Crystal, System, Theory, Remark, ¹⁷O QCC (C_Q) [MHz]
"In-Ga-Zn oxide (amorphous, 1:4:1 metal atomic ratio)", "O atom (bonded to 2 Ga and 1 Zn; 3.32 Å from the defect) at an O vacancy (charge +2; the missing O was bonded to 1 In, 1 Ga and 1 Zn; nearest metals Ga at 2.4 Å, Zn at 2.6 Å, In at 2.6 Å, Ga at 2.8 Å and Ga at 2.9 Å)", LAK on r2SCAN geometries, "such values missed their lab check; a learned potential made the glass; the sign means little, as η is near 1", -5.10